{"formula": "Cl_O defect in a-In-Ga-Zn-O with a cation ratio of In:Ga:Zn = 2:3:1", "case": "O site originally coordinated by two Ga (1.88, 2.02 Å), Zn (2.12 Å) and In (2.22 Å), EF at the CBM, referenced to ½Cl2 and ½O2", "xc": "r2SCAN meta-GGA", "remark": "a learned potential made the glass; not checked against measurements; one site in one model; includes a lasting rearrangement of the glass", "E^f (q = +1) [eV]": 2.08}
{"formula": "amorphous indium zinc oxide with an atomic In:Zn ratio of 1:2", "case": "In atom (bonded to 5 O; 2.91 Å from the defect) at interstitial H (charge -1; as H on metal; nearest metals Zn at 1.7 Å, Zn at 1.8 Å, In at 2.9 Å, Zn at 3.0 Å and Zn at 3.2 Å)", "xc": "LAK on r2SCAN geometries", "remark": "such values missed their lab check, which had only other elements; a learned potential made the glass; usually not the lowest form at this charge", "¹¹⁵In nuclear quadrupole coupling constant (C_Q) [MHz]": -179}